monoclinic TaNbS5 (Pm, No. 6) | r²SCAN | mean distance between the S site and its first-shell neighbors 2.410 Å
tetragonal Hf2ZrNbS8 (P-4m2, No. 115) | GGA-PBEsol (remark: doubtful: the result may have an error that comes from the set-up or the analysis) | mean distance between the S site and its first-shell neighbors 2.858 Å
monoclinic InSbS3 (C2/m, No. 12) | PBE+D3(BJ) | mean distance between the S site and its first-shell neighbors 2.716 Å
monoclinic ScLuAl2S6 (P2_1/c, No. 14) | r²SCAN | mean distance between the S site and its first-shell neighbors 2.411 Å